When HfFe2 (Fd-3m) is calculated with MS-B86bl, the N(E) within ~0.2 eV of E_F is 0.567 states/eV per atom, the spin polarization P close to the Fermi level is -0.13 % and the maximum local spin moment is 2.023 μB.